{"compound": "K2SiAsP", "space_group": "Ima2", "method": "revTPSS", "formation energy per atom [eV atom⁻¹]": -0.52}
{"compound": "SrPd2As2P2", "space_group": "Immm", "method": "hybrid DFT (HSE06)", "formation energy per atom [eV atom⁻¹]": -0.62}
{"compound": "Zr4MnRh3", "space_group": "P4/mmm", "method": "MACE-MPA-0 (machine-learned potential)", "formation energy per atom [eV atom⁻¹]": -0.62}
{"compound": "MgLa3AlS7", "space_group": "P63", "method": "GAM", "remark": "doubtful: it includes the strain energy of another functional's geometry", "formation energy per atom [eV atom⁻¹]": -1.49}
{"compound": "WIr5Al4", "space_group": "P4/mmm", "method": "PET-OMat-S (machine-learned potential)", "formation energy per atom [eV atom⁻¹]": -0.80}
{"compound": "Ru2O5", "space_group": "C2/m", "method": "hybrid DFT (HSE06)", "remark": "doubtful: it includes the strain energy of another functional's geometry", "formation energy per atom [eV atom⁻¹]": -0.63}
{"compound": "Ta3Nb3Pt2", "space_group": "R32", "method": "DFT (PBEsol)", "formation energy per atom [eV atom⁻¹]": -0.43}
{"compound": "BaSrPdAl", "space_group": "R3m", "method": "hybrid DFT (HSE06)", "remark": "doubtful: it includes the strain energy of another functional's geometry", "formation energy per atom [eV atom⁻¹]": -0.51}
{"compound": "lanthanum gallate", "space_group": "Imma", "method": "rVV10", "remark": "doubtful: it includes the strain energy of another functional's geometry", "formation energy per atom [eV atom⁻¹]": -2.86}
{"compound": "ordered Zr2.5Ti0.5Pd5", "space_group": "I4mm", "method": "DFT (r2SCAN)", "formation energy per atom [eV atom⁻¹]": -0.75}
{"compound": "Pd5Zn2Si", "space_group": "Pbam", "method": "r²SCAN+D3(BJ)", "remark": "doubtful: it includes the strain energy of another functional's geometry", "formation energy per atom [eV atom⁻¹]": -0.62}
{"compound": "AgRh3Pt5", "space_group": "Fmm2", "method": "MS-B86bl", "remark": "doubtful: it includes the strain energy of another functional's geometry", "formation energy per atom [eV atom⁻¹]": 0.06}
{"compound": "Sc3NiAl5", "space_group": "P-62m", "method": "DFT (PBEsol)", "formation energy per atom [eV atom⁻¹]": -0.57}
{"compound": "CsInBr3", "space_group": "Fm-3m", "method": "DFT (r2SCAN)", "formation energy per atom [eV atom⁻¹]": -1.54}
{"compound": "SnSi5C6", "space_group": "R3", "method": "optB88-vdW", "remark": "doubtful: it includes the strain energy of another functional's geometry", "formation energy per atom [eV atom⁻¹]": -0.07}
{"compound": "ordered Ba0.5Sr0.5Tl2S2", "space_group": "P2/m", "method": "r²SCAN+rVV10+SOC", "formation energy per atom [eV atom⁻¹]": -1.23}
{"compound": "HfNb2AlC2", "space_group": "P63/mmc", "method": "r²SCAN+rVV10", "formation energy per atom [eV atom⁻¹]": -0.80}
{"compound": "ScNi2Sb", "space_group": "Fm-3m", "method": "SevenNet-0 (machine-learned potential)", "formation energy per atom [eV atom⁻¹]": -0.55}
{"compound": "TiWMoAl", "space_group": "F-43m", "method": "r²SCAN+SOC", "formation energy per atom [eV atom⁻¹]": -0.15}
{"compound": "HfZrTaSe6", "space_group": "Cm", "method": "HSE06+D3(BJ)", "formation energy per atom [eV atom⁻¹]": -1.29}
{"compound": "Sc2GeTe4", "space_group": "P-1", "method": "OFR2", "remark": "doubtful: it includes the strain energy of another functional's geometry", "formation energy per atom [eV atom⁻¹]": -0.93}
{"compound": "ZrGeSSe3", "space_group": "P1", "method": "DFT-LDA", "remark": "doubtful: it includes the strain energy of another functional's geometry", "formation energy per atom [eV atom⁻¹]": -0.80}
{"compound": "MgPt3O8", "space_group": "R-3m", "method": "r²SCAN+D3(BJ)", "formation energy per atom [eV atom⁻¹]": -0.84}
{"compound": "ordered Cs0.5K0.5TiO6I", "space_group": "C2", "method": "DFT (r2SCAN)", "remark": "doubtful", "formation energy per atom [eV atom⁻¹]": -1.74}